Simulation summary

crystal & symmetry & case & functional & remark & result \\
\hline
CHCCHCO on the Al/Ru-terminated (110) surface of RuAl & - & - & detailed balance with unit sticking on optB88-vdW//rev-vdW-DF2 & the same calculation in rev-vdW-DF2 missed its lab check on binding energies & log10(k$_{des}$/s⁻¹) at 200 °C -23.3; log10(k$_{des}$/s⁻¹) at 300 °C -15.8; log10(k$_{des}$/s⁻¹) at 400 °C -10.5 \\
α-Al2O3 & R-3c & F on O's site next to Ge on Al's site, in its lowest form at each charge & DD-r2SCAN & not checked against measurements & relaxation volume in charge state 0 11.2 Å³; rate of change of formation energy with (001) in-plane biaxial tensile strain at charge 0 -369 meV/%; strain derivative of the defect formation energy for uniaxial stress along [100] (tensile strain positive), charge state 0, minimum over defect orientations -158 meV/%; strain derivative of the defect formation energy for uniaxial stress along [100] (tensile strain positive), charge state 0, maximum over defect orientations -114 meV/% \\
antipolar orthorhombic (Pbca) ZrO2 with Sc on 12.5% of the cation sites and Mo on 6.25% of the cation sites & - & stress-free, one quasi-random Zr26Sc4Mo2O64 cell & r2SCAN+rVV10 & - & unit-cell volume per cation site 33.30 Å³ \\
amorphous In-Ga-Zn-O (In:Ga:Zn = 5:1:3) & - & Zn atom (bonded to 4 O; 3.17 Å from the defect) at interstitial H (charge -1; as a hydroxyl; nearest metals Zn at 2.3 Å, In at 2.6 Å, Ga at 2.8 Å, In at 2.9 Å and Zn at 3.0 Å) & HSE06 on r2SCAN geometries & such values missed their lab check; a learned potential made the glass; it may ionize in a larger cell; metals trap two of the electrons, and in HSE06 such forms are almost never as stable as charge +1 & ⁶⁷Zn quadrupolar coupling constant C_Q -14.3 MHz \\